We ran DFT-PBEsol on Mg2CdSc6Ga3 [Cmmm] and found that its lowest q = 0 optical phonon frequency ν$_{opt}$ (minus sign if imaginary) is 53.42 cm⁻¹.